Computed values

## hexagonal La₂O₃ (No. 164), complex formed by a germanium-on-lanthanum substitution and a germanium-on-lanthanum substitution (GeLa–GeLa), charge -1, spin 1/2, about C1 symmetry, nucleus: La with 7 O at 2.30 to 2.93 Å, 3.82 Å from the atom with the most spin
DD-PBE0 on HSE06 geometries results
remark: this charge is never the stable one; the isotropic part lacks core polarization
isotropic HFCC for lanthanum-139: 32.4 MHz
¹³⁹La dipolar hyperfine term A_dip (A∥ = A_iso + 2A_dip): 2.53 MHz